Calculated properties

[G0W0@ωB97X-D3(BJ)//ωB97X-D3(BJ)] gaseous Co(EtCp)(OH), name: (ethylcyclopentadienyl)(hydroxo)cobalt (remark: not checked against measurements): binding energy of occupied level 31 (counted from the highest, with levels of like energy grouped) = 17.9 eV, binding energy of occupied level 32 (counted from the highest, with levels of like energy grouped) = 18.3 eV, binding energy of occupied level 33 (counted from the highest, with levels of like energy grouped) = 20.6 eV, binding energy of occupied level 34 (counted from the highest, with levels of like energy grouped) = 22.6 eV, binding energy of occupied level 35 (counted from the highest, with levels of like energy grouped) = 24.8 eV, binding energy of occupied level 36 (counted from the highest, with levels of like energy grouped) = 27.3 eV